Task: estimate the DD-PBE0 on HSE06 geometries result for S on P's site next to a vacancy of Ga in zinc-blende GaP (space group F-43m) (charge -1, spin 1/2, about Cs symmetry, nucleus: P with 4 Ga at 2.36 to 2.41 Å, 3.98 Å from the atom with the most spin, mean of 2 alike) (remark: the isotropic part lacks core polarization).
Answer: A_iso(³¹P) 30.2 MHz and anisotropic part of the ³¹P hyperfine tensor, (A∥ − a_iso)/2 15.3 MHz

Task: estimate the HSE result for S replacing P adjacent to an In-site vacancy in indium phosphide InP (charge 0, spin 1, about Cs symmetry, nucleus: P with 4 In at 2.56 Å, 4.05 Å from the atom with the most spin, mean of 2 alike) (remark: the ground state is unsure; the isotropic part lacks core polarization).
Answer: A_iso(³¹P) 14.9 MHz and anisotropic part of the ³¹P hyperfine tensor, (A∥ − a_iso)/2 8.03 MHz